- Ruddlesden–Popper Nd2Ti2O5S2, F-on-S substitution: r2SCAN with HSE06 band edges (remark: further charges may be stable; 4f levels left out) (0/+) thermodynamic transition level above the valence band edge 2.02 eV
- orthorhombic InVO4 (Cmcm), r2SCAN-optimized structure: evGW0 calculated energy band gap 5.64 eV
- monoclinic TlCoVS3 (P21/m): r2SCAN shifted to the HSE06 gap calculated offset of the absorption onset above the band gap 0.05 eV, optical absorption edge at 10 μm⁻¹ (direct transitions only) 1.40 eV, direct absorption coefficient at 589 nm 30 per μm, ideal solar cell efficiency for a 0.5 μm thick absorber with direct absorption only 31.4 %
- triclinic CsVS3 (P-1): HSE calculated min. direct gap 1.59 eV
- Sc5FeCu4 (P4/mmm): r²SCAN average on-site plus induced spin moment μ_s per Fe 1.31 μ_B
- tetragonal LaRu2Ga2C (P4/mmm): r²SCAN ε′(633 nm) 0.24
- orthorhombic Ag2GeTe2S (Cmc21): GW (G₀W₀@HSE06) calculated min. direct gap 1.18 eV, calculated energy gap including spin-orbit interaction 0.96 eV, calculated lowest direct energy gap with spin–orbit effects 1.12 eV
- monoclinic LuBiO3 (C2/c), missing Bi atom: HSE (0/+) thermodynamic transition level above the valence band edge 1.09 eV